Calculated properties

| Crystal | Symmetry | System | Functional | Remark | Result |
|---|---|---|---|---|---|
| alpha-Al2O3 | - | H-H pair (H_i–H_i), charge 0, Ci symmetry, local vibrational mode: the highest of 5, mainly a stretch of H-H | r²SCAN | - | share of the mode's kinetic energy (on one of the defect's two H) 0.50; share of the mode's kinetic energy (on the other of the defect's two H) 0.50; angle of the motion from the c axis (for the other of the defect's two H) 88 degrees |
| 4H-SiC | P63mc | interstitial C next to interstitial H, 4H polytype, charge -1, C1 symmetry, local vibrational mode: the 7th highest of 7 found about its light atoms, in a phonon gap | r²SCAN | further local modes may be missing | share of the mode's kinetic energy (on a nearby C) 0.28; share of the mode's kinetic energy (on a C 1.46 Å from the defect's C) 0.15; share of the mode's kinetic energy (on the defect's C) 0.12; share of the mode's kinetic energy (on a Si 1.84 Å from the defect's C) 0.12; share of the mode's kinetic energy (on a nearby Si) 0.07 |